Compound; System; Theory; Remark; Result
dissociation of adsorbed SiH₂SiH₂ into 2 adsorbed SiH₂ on the Si-terminated Mo₃Si(110) surface; -; r²SCAN+rVV10//rev-vdW-DF2; "the same calculation in rev-vdW-DF2 missed its lab check; a lower path, on which other bonds change too, may exist"; intrinsic activation energy of the surface step, from the adsorbed reactant 0.87 eV
a Si dangling bond (backed by two Si and one O) near the interface of HfO2/SiO2 on Si(001); 0.6 Å into the Si from interface 1, the upper (001) face of Si against SiO2, total charge +1, reaction: Si-H + H in a bond of the channel → bare Si + H2; HISS; "one path at one site in one model; the reactants have a lower arrangement; the same calculation in HSE06 missed its lab check"; "forward activation energy 1.06 eV; reaction energy 0.28 eV"
near-interface regular Ga–O bond, a-HfO₂ on a-InGa₃Zn₂O₈; 2.2 Å into the amorphous InGa3Zn2O8 from interface 1, total charge 0, reaction: Ga-O + NH3 → Ga-NH2 + H-O; HISS; "one path at one site in one model; an end point may not be fully relaxed; more than one step, with one saddle converged; not checked against measurements"; energy of the transition state with respect to the neutral site plus free NH₃ 1.54 eV
reaction SiBr3* → SiBr2* + Br* on Si-terminated ZrSi2(021) (axes c < a < b); -; optB88-vdW//rev-vdW-DF2; "the same calculation in rev-vdW-DF2 missed its lab check; no saddle was found on the path"; proposed-path barrier height above the adsorbed initial state 0.30 eV